DFT results

Formula & Space group & Case & Functional & Remark & Static permittivity \\
\hline
tetragonal Cu₂ZnI₄ & I4̄2m & +1% strain applied along the [100] axis & GGA-PBEsol & - & 7.2 \\
BaMgAsBr & P4/nmm & +2% biaxial strain in the (110) plane & LDA & doubtful & 18.3 \\
RbMgH2F & P4/mmm & +0.75% uniaxial strain along [110] & SOGGA11 & - & 16.6 \\
MgY2SnO6 & R-3 & - & r²SCAN & - & 16.5 \\